Calculations on CaBaSbI [R-3m] with r2SCAN+rVV10 yield an electron density of states mass of 1.3 m_e, an effective density of conduction states at 300 K of 3.9e+19 per cm³, a distance to the next conduction band of 0.47 eV, a hole mass of 7.2 m_e, a hole density of states mass of 10 m_e and an effective density of valence states at 300 K of 8e+20 per cm³.